Calculated properties

When a Pb atom occupying a Zn lattice site in wurtzite ZnO (charge +1, spin 1/2, about C3v symmetry, nucleus: Zn with 4 O at 1.94 to 2.00 Å, 3.34 Å from the atom with the most spin, mean of 6 alike) is calculated with HSE06, the quadrupole coupling eQVzz/h of ⁶⁷Zn is 9.54 MHz, the field-gradient asymmetry η is 0.68 and the net spin on the atom (in its Voronoi cell) is 0.002 electrons.